compound	space group	theory	reflectance (450 nm) [%]	reflectance (550 nm) [%]	reflectance (633 nm) [%]	reflectance (650 nm) [%]
Y5HfN6	C2/m	r²SCAN	25	17	10	8
NiCu6Zn5	Immm	r²SCAN	52	74	80	81
Y4MgSe5	I4/m	r²SCAN	9	48	61	63
Zr4CuZn	P4/mmm	r²SCAN	60	56	57	57
Au3InSb2	I4/mmm	r²SCAN	81	83	82	81
ZrRhPdGa	F-43m	r²SCAN	43	40	38	38
MgRu2Sn	Fm-3m	r²SCAN	45	42	32	30
Ba2Au5Ge2	P4/mmm	r²SCAN	32	47	51	51
Hf2Zr3TiN6	C2/m	r²SCAN	63	84	89	90
NbMoAl6	P4/mmm	r²SCAN	54	52	52	52
La2Ir4GaSb3	P-4m2	r²SCAN	43	42	44	45
Ca3Cu3Zn	C2/m	r²SCAN	59	68	69	70
Y4GeSb2Te	P2/m	r2SCAN+rVV10	34	38	40	40
MgTi2V	P4/mmm	r²SCAN	54	52	50	50
Mg3PtAg2	P-3m1	r²SCAN	71	73	74	76
RbNaN4	I41/amd	r²SCAN	1	54	62	66
Sc4RhZnGa2	R-3m	r²SCAN	43	46	46	46
BaAu2ZnGa	I-4m2	r²SCAN	65	62	66	65
Ca3ZnAl	Cmcm	r²SCAN	49	55	66	68
Sr2ZnGe2Si	P63/mmc	r²SCAN	46	49	51	50
Pt15ZnSn4	P4/mmm	r²SCAN	60	64	62	61
ZrPt12In3	P4/mmm	r²SCAN	59	66	62	61
Mg4Pd3Ag	R-3m	r²SCAN	47	66	83	86
BaPd4In4	I4/m	r²SCAN	48	42	56	58
ZrAg9	C2/m	r²SCAN	66	64	63	63
Nb3W4Mo4	C2/m	r²SCAN	59	57	60	61
La2Rh3PdIn2	P3m1	r²SCAN	52	53	52	52
TiVMo4	C2/m	r²SCAN	59	60	60	61
La4SnTe2Se	P2/m	r2SCAN+rVV10	28	32	31	32
Sc2TeSe	P63/mmc	r²SCAN	20	41	51	52
La3Ni4Cu2	C2/m	r²SCAN	54	55	55	56
Ti3NbMn2	P4/mmm	r²SCAN	54	52	53	54